DFT results

Q: What does PBEsol give for the band of the symmetric Rh-C stretch of CH bonded to two C and Rh (mixed with the skeletal bend at CH bonded to two C and Rh; 2 modes per cell) at the reacting site before the step C5H5* + H* → CpH (earlier: CpH dissociates at a bond to H) on uncovered (111) face of rhodium (simulation cell of 1.0 nm²) (remark: not checked against measurements)?
A: The surface-normal component of the infrared intensity per cell is 1.1 km/mol.

Q: What does r2SCAN+rVV10 give for the band of the N-C stretch of CH3 bonded to N (mixed with the C-C stretch of CH3 bonded to C; one mode per cell) at the reacting site before the step O-Hf(NEtMe)(OH)2* + H2O → O-Hf(OH)3* + HNEtMe (earlier: Hf(NEtMe)4 binds at O-H and loses NEtMe as HNEtMe, then H2O replaces the grafted group's NEtMe with OH, releasing HNEtMe (twice)) on Q³ α-cristobalite SiO2(101) surface (4.9 SiOH nm⁻²) (simulation cell of 1.6 nm²) (remark: not checked against measurements)?
A: The surface-normal component of the infrared intensity per cell is 79 km/mol.

Q: What does rev-vdW-DF2 give for the band of the antisymmetric C-H stretch of CH3 bonded to N (the lower in wavenumber of 2 such; 6 modes per cell) at the reacting site after the step C-H* + Hf(NMe2)4 → C-Hf(NMe2)3* + HNMe2 on diamond(111), with one H on each top C atom (0.9 nm² cell) (remark: not checked against measurements; the product may have lower forms)?
A: The surface-normal component of the infrared intensity per cell is 160 km/mol.

Task: estimate the r2SCAN+rVV10 result for the band of the umbrella of CH3 bonded to N (mixed with the antisymmetric deformation of CH3 bonded to Si; 2 modes per cell) at the reacting site after the step SiMe3(NMe2) → SiMe3* + NMe2* on clean GaAs(110) slab (simulation cell of 1.4 nm²) (remark: not checked against measurements; the product may have lower forms).
Answer: surface-normal component of the infrared intensity per cell 2.9 km/mol

Q: What does r2SCAN+rVV10 give for the band of the antisymmetric deformation of CH3 bonded to C (mixed with the antisymmetric deformation of CH3 bonded to O; 4 modes per cell) at the reacting site after the step Si-H* + Hf(MeCp)2Me(OMe) → Si-Hf(MeCp)2(OMe)* + CH4 on Si(100)-(2×1):H with one H bonded to each Si of every dimer (simulation cell of 1.2 nm²) (remark: not checked against measurements; the product may have lower forms)?
A: The surface-normal component of the infrared intensity per cell is 12 km/mol.

Task: estimate the r2SCAN+rVV10 result for the band of the scissor of NH2 bonded to Hf (mixed with the scissor of NH2 bonded to Hf and Si; 2 modes per cell) at the reacting site after the step N-HfCl(NH2)2* + NH3 → N-Hf(NH2)3* + HCl (earlier: HfCl4 binds at N-H and loses Cl as HCl, then NH3 replaces the grafted group's Cl with NH2, releasing HCl (twice)) on β-Si3N4(0001) with NH2 and NH coverages of 6.0 and 6.0 nm⁻² (simulation cell of 1.5 nm²) (remark: not checked against measurements; the product may have lower forms).
Answer: surface-normal component of the infrared intensity per cell 4.9 km/mol

Task: estimate the rev-vdW-DF2 result for the band of the wag of CH2 bonded to C and Ir (mixed with the rock of CH3 bonded to C; one mode per cell) at the reacting site before the step ZnEt* → Zn* + Et* (earlier: ZnEt2 dissociates at its bond to Et) on uncovered (111) face of iridium (simulation cell of 1.0 nm²) (remark: not checked against measurements).
Answer: surface-normal component of the infrared intensity per cell 8.3 km/mol

Task: estimate the rev-vdW-DF2 result for the band of the symmetric Si-Cl stretch of Cl bonded to Si (mixed with the Hf-O stretch of O bonded to Hf and Si; Si-Si stretch of Si bonded to three Cl and Si; the higher in wavenumber of 2 such; one mode per cell) at the reacting site after the step O-H* + Si2Cl6 → O-Si(SiCl3)Cl2* + HCl (SiCl3 = trichlorosilyl) on hydroxylated monoclinic HfO2(-111), with 2.3 terminal OH and 2.3 bridging OH per nm² (1.3 nm² cell) (remark: not checked against measurements; the product may have lower forms).
Answer: surface-normal component of the infrared intensity per cell 87 km/mol

Task: estimate the PBEsol result for the band of the O-H stretch of weakly hydrogen-bonded OH bonded to Hf and two La (one mode per cell) at the reacting site after the step O-HfCl3* + H2O → O-HfCl2(OH)* + HCl (earlier: HfCl4 binds at O-H and loses Cl as HCl) on (0001)-oriented hexagonal La2O3 with a hydroxylated surface (OH coverage: 10.0 nm⁻²) (simulation cell of 1.2 nm²) (remark: not checked against measurements; one of several forms of this termination; the product may have lower forms; rough, from few k-points).
Answer: IR intensity per cell summed over both in-plane directions 11 km/mol

Task: estimate the PBEsol result for the band of the C-H stretch of CH3 bonded to three Mo (the 2nd highest in wavenumber of 3 such; one mode per cell) at the reacting site after the step InMe3 → InMe2* + Me* on uncovered (110) face of molybdenum (simulation cell of 1.1 nm²) (remark: not checked against measurements; the product may have lower forms).
Answer: surface-normal component of the infrared intensity per cell 0.1 km/mol

Q: What does rev-vdW-DF2 give for the band of the Ru-C stretch of C bonded to O and Ru (one mode per cell) at the reacting site after the step Ni(CO)4 → Ni(CO)3* + CO* on uncovered (0001) face of ruthenium (simulation cell of 1.0 nm²) (remark: not checked against measurements; the product may have lower forms)?
A: The surface-normal component of the infrared intensity per cell is 2.0 km/mol.

Q: What does PBEsol give for the band of the bend of SiH bonded to three C (10 modes per cell) at the reacting site before the step Si-H* + Hf(NMe2)4 → Si-Hf(NMe2)3* + HNMe2 on 4H-SiC(0001):H (1 H per top Si) (simulation cell of 1.0 nm²) (remark: not checked against measurements)?
A: The surface-normal component of the infrared intensity per cell is 0.0 km/mol.

Q: What does r2SCAN+rVV10 give for the band of the symmetric N-C stretch of CH3 bonded to N (the lower in wavenumber of 2 such; one mode per cell) at the reacting site after the step Hf(NMe2)4 → Hf(NMe2)3* + NMe2* on clean AlN(10-10) slab (simulation cell of 0.9 nm²) (remark: not checked against measurements; the product may have lower forms)?
A: The surface-normal component of the infrared intensity per cell is 2.6 km/mol.

Q: What does rev-vdW-DF2 give for the band of the rock of CH3 bonded to Si (the 2nd highest in wavenumber of 3 such; one mode per cell) at the reacting site before the step O-H* + O-SiMe2(NMe2)* → (O)2SiMe2* + HNMe2 (earlier: SiMe2(NMe2)2 binds at O-H and loses NMe2 as HNMe2) on a-InGaZnO4 with 6.9 surface OH sites per nm² (simulation cell of 1.2 nm²) (remark: not checked against measurements; one small patch, and a learned potential made the glass)?
A: The surface-normal component of the infrared intensity per cell is 0.1 km/mol.

Q: What does PBEsol give for the band of the S-H stretch of weakly hydrogen-bonded SH2 bonded to Zn (the lower in wavenumber of 2 such; one mode per cell) at the reacting site after the step S-H* + MoO2Cl2 → S-MoO2Cl* + HCl on zinc-blende ZnS(110) with 1 ML of H2S (one per surface Zn), one-third dissociated into SH and H (simulation cell of 1.2 nm²) (remark: not checked against measurements; the product may have lower forms)?
A: The surface-normal component of the infrared intensity per cell is 49 km/mol.

Task: estimate the r2SCAN+rVV10 result for the band of the Mo-F stretch of F bonded to Mo (the higher in wavenumber of 2 such; one mode per cell) at the reacting site before the step O-H* + O-MoF5* → (O)2MoF4* + HF (earlier: MoF6 binds at O-H and loses F as HF) on hydroxylated α-Al2O3(0001), with 15.3 bridging OH per nm² (1.4 nm² cell) (remark: not checked against measurements).
Answer: surface-normal component of the infrared intensity per cell 43 km/mol